Calculated properties

We ran RPBE//rev-vdW-DF2 on CCHCH₂CHCCH₂CH₂CHO(ads) on Ru(0001) (remark: the same calculation in rev-vdW-DF2 missed its lab check) and found that its formation energy (gas-phase references: CH₄, H₂O, H₂) is 10.08 eV.

When an O atom (neighbours Ga at 1.83 Å (which has 5 O), Zn at 1.86 Å (4 O), Zn at 2.00 Å (5 O)) in amorphous mixed oxide of indium, gallium and zinc in the atomic proportions 1:2:1 (defect-free quenched configuration #4, spectral broadening 1 eV, measured ZnO peak used as the energy calibration standard) is calculated with LAK with a full core hole on r2SCAN geometries (remark: such values missed their lab check; a learned potential made the glass), the onset energy of the oxygen K-edge NEXAFS spectrum at the 0.25 Mb level is 532.17 eV, the centroid energy of the O K-edge absorption spectrum between 528 and 548 eV is 538.63 eV, the O K-edge XANES peak energy (peak 1 of 2) is 534.6 eV and the O K-edge absorption peak energy (2nd of 2 peaks) is 539.6 eV.

When a surface Si atom (bonded to 2 Si and Ge, and to O of the adsorbate; 1.3 Å below the adsorbate-free surface's top heavy atom) beside reacted N2O (split into N2 (with no bond to the surface) and O (on Si)) on hydrogen-passivated Si₀.₅Ge₀.₅(100)-2×1 surface (one H on each dimer atom) (coverage 0.82 × 10¹⁴ cm⁻²) is calculated with PBEsol ΔSCF on r2SCAN+rVV10 geometries (remark: one random arrangement of the alloy; other products may be lower), the Si 2p3/2 core-level binding energy (CLBE, from the surface's pre-adsorption vacuum level, aligned to one measured peak) is 104.83 eV and the ΔBE(Si 2p3/2) vs. the substrate peak is 0.75 eV.

We ran HSE06 on K migration by the interstitial mechanism in β-Si3N4 (P63/m) (path: the lowest for long-range travel along one line, charge +1) (remark: not checked against measurements) and found that its diffusion barrier is 0.09 eV, its migration volume ΔV_m = ∂E_m/∂P is 0.1 Å3, its ∂E_m/∂ε_biax in the (001) plane, tensile strain positive is -14 meV/% and its dE_m/dε (uniaxial stress ∥ [100], tensile ε > 0) is -4 meV/%.